Simulation summary

## BeHg3Te4 [I-42m]
r2SCAN results
Hill shear modulus: 18.27 GPa
VRH-averaged elastic modulus E: 48.18 GPa
single-crystal elastic constant C11: 59.93 GPa
single-crystal elastic constant C12: 36.66 GPa
single-crystal elastic constant C13: 36.77 GPa